First-principles data

Calculations on a hydrogen interstitial defect (H_i) in In4As3P (P-43m) with hybrid DFT (HSE06) yield a (+/0) level relative to the valence band maximum of 0.65 eV and a (+/0) level's depth below the conduction band minimum of 0.00 eV. With DFT (r2SCAN), we obtain for a neutral platinum monovacancy (V_Pt) in Pt3ZnO6 (Cmmm) (Pt-rich growth, Wyckoff site 2b at x = 0.5, y = 0, z = 0) a formation enthalpy of 1.04 eV. With r2SCAN+rVV10, we obtain for a (001)-oriented CHKN2 surface (P212121) (outermost layer H (out of CNH), subsurface N, KC, N, K, N, CN (out of CNH) and H, from the bulk band edges) a VBM depth below vacuum of 4.89 eV. Calculations on Sb on Y's site in YSbS3 (P21/m) (in the growth that favours it most) with r2SCAN+rVV10 with HSE06 band edges (remark: further charges may be stable) yield a formation energy with the Fermi level at midgap of 0.16 eV. Calculations on an aluminum–magnesium defect pair (Al_Ga–Mg_Zn) in ZnGaInO4 (P2/m) (modeled as an ordered alloy) with hybrid DFT (HSE06) yield a binding energy E_b (Al_Ga^{0} + Mg_Zn^{0} ⇌ (Al_Ga–Mg_Zn)^{0}, > 0 is attractive) of 0.01 eV. With hybrid DFT (HSE06), we obtain for a (110)-oriented surface of novgorodovaite (Ca2(C2O4)Cl2·2H2O) (outermost layer Ca, subsurface OH, from the bulk band edges) an electron affinity χ of 2.05 eV. Calculations on the (100) surface of AlSiP3 (Pnma) (ending in 3 P over Al2Si2) with DFT (r2SCAN) yield a surface LUMO depth below the bulk conduction band minimum of 0.18 eV and a scalar surface stress ½ Tr f (positive if tensile) of 1.1 N/m. With r2SCAN+rVV10, we obtain for LiNO2·H2O (P21/c) a monolayer thickness between outermost atomic centers of 5.81 Å, an interlayer distance in the bulk crystal of 7.01 Å and a shortest interatomic distance between layers of 1.73 Å. With DFT (r2SCAN), we obtain for a neutral copper monovacancy (V_Cu) in SnCuTi (P63mc) (under copper-rich conditions) a formation enthalpy of 0.17 eV. With hybrid DFT (HSE06), we obtain for a (111)-oriented CrCaBaF7 surface (P2/c) (outermost layer F (out of 3 F), subsurface 4 F, 2 F (out of 3 F) and CrF, from the bulk band edges) a VBM depth below vacuum of 8.58 eV. Calculations on substitutional fluorine on the oxygen site (F_O) in sinoite (Si2ON2) with r2SCAN with HSE06 band edges (remark: further charges may be stable) yield a (+/-) level relative to the valence band maximum of 3.90 eV and a (+/-) level's depth below the conduction band minimum of 2.71 eV. With DFT (r2SCAN), we obtain for a (331)-oriented beta-PdH surface (outermost layer a half-occupied layer of H, subsurface Pd) a vacuum work function of 4.99 eV. With r2SCAN with HSE06 band edges, we obtain for the sulfur self-interstitial (S_i) in Sc2SrS4 (Pnma) (in the growth regime where the defect forms most readily) (remark: further charges may be stable) a formation energy with the Fermi level at midgap of 1.45 eV. With DFT (r2SCAN), we obtain for a (100)-oriented AlInN2 surface (Pmc21) (outermost layer InN, subsurface AlN, from the bulk band edges) an electron affinity χ of 3.35 eV. With DFT (r2SCAN), we obtain for the (100) surface of FeCoSn4 (I422) (ending in 2 Sn over FeCo) a scalar surface stress ½ Tr f (positive if tensile) of 1.6 N/m. Calculations on a (010)-oriented CuSe surface (Cmcm) (outermost layer Cu, subsurface a half-occupied layer of Se, 2 Cu and 2 Se) with DFT (r2SCAN) yield a scalar surface stress ½ Tr f (positive if tensile) of 0.4 N/m. Calculations on the (010) surface of Y2V2O7 (P-1) (ending in O over YO, from the bulk band edges) with hybrid DFT (HSE06) yield a VBM depth below vacuum of 4.38 eV. Calculations on a (010)-oriented CoZnP2O7 surface (P21/c) (outermost layer Zn, subsurface Co, from the bulk band edges) with r2SCAN+U yield a VBM depth below vacuum of 6.74 eV. With DFT (r2SCAN), we obtain for a (101)-oriented ZnPd3Zr8 surface (P4/mmm) (outermost layer Zr, subsurface Pd, Zr, Zr and Zn) a vacuum work function of 3.63 eV. With hybrid DFT (HSE06), we obtain for an aluminum–oxygen defect pair (Al_La–O_i) in hexagonal La2O3 (P-3m1) (remark: the host may rearrange around Al_La–O_i(+2); the host may rearrange around O_i(+2)) a binding energy E_b (Fermi level at the host's own trapped hole's level, > 0 is attractive) of 0.04 eV. Calculations on interstitial O in BaSr4Au2O8 (I4/mmm) with r2SCAN with HSE06 band edges yield a (0/-) level relative to the valence band maximum of 0.44 eV, a (0/-) level's depth below the conduction band minimum of 2.58 eV, a (-/2-) level relative to the valence band maximum of 1.71 eV and a (-/2-) level's depth below the conduction band minimum of 1.31 eV. With r2SCAN+U, we obtain for a (001)-oriented Ba2MnP2O8 surface (P21/c) (outermost layer O, subsurface Ba and PO2) a scalar surface stress ½ Tr f (positive if tensile) of 0.1 N/m. Calculations on a (100)-oriented In3Pd5 surface (Pbam) (outermost layer Pd, subsurface In) with DFT (r2SCAN) yield a surface formation energy of 1.21 J/m2. Calculations on a (101)-oriented SrCu2B2O6 surface (I4/mcm) (outermost layer O, subsurface Cu) with DFT (r2SCAN) yield an occupied surface-state energy relative to the VBM of 0.10 eV, a surface LUMO depth below the bulk conduction band minimum of 0.45 eV and a scalar surface stress ½ Tr f (positive if tensile) of 0.0 N/m. Calculations on Al on Si's site next to B on Si's site in β-Si3N4 (P63/m) with DFT (r2SCAN) yield a (-/2-) level relative to the valence band maximum of 1.22 eV. Calculations on a randomly mixed alloy of Fe0.75Mn0.25B4 (Pnnm) with DFT (r2SCAN) yield a ΔE_f of -0.12 eV atom⁻¹. With DFT (r2SCAN), we obtain for the (10-10) surface of Co2Ga2Sn (P-3m1) (ending in Sn over CoGa) a vacuum work function of 4.36 eV. Calculations on an aluminum–aluminum defect pair (Al_Si–Al_Si) in hafnon (HfSiO4) with hybrid DFT (HSE06) (remark: the host may rearrange around Al_Si–Al_Si(+1)) yield a total magnetic moment in charge state +1 of 1 μB. Calculations on zinc dissolved at low concentration in B2 CoFe with DFT (r2SCAN) (remark: it replaces Fe; with a chemical potential of -0.43 eV for the replaced atom) yield an impurity solution energy relative to its pure element of -0.17 eV. With r2SCAN with HSE06 band edges, we obtain for an oxygen monovacancy (V_O) in BaAl2O7B2 (R32) (Wyckoff site 18f, x = 0.03, y = 0.57, z = 0.93) a no. of unpaired electrons for defect charge +2 of 0.00, a no. of unpaired electrons for defect charge 0 of 0.00 and a no. of unpaired electrons for defect charge -1 of 1. Calculations on a (10-1)-oriented RuPr3I3 surface (P21/m) (outermost layer 2 I, subsurface 2 Pr) with r2SCAN+rVV10 yield a vacuum work function of 3.81 eV. Calculations on substitutional ytterbium on the magnesium site (Yb_Mg) in ilmenite-type MgSiO3 (in the growth regime where the defect forms most readily) with r2SCAN with HSE06 band edges yield a formation energy with the Fermi level at midgap of 1.63 eV.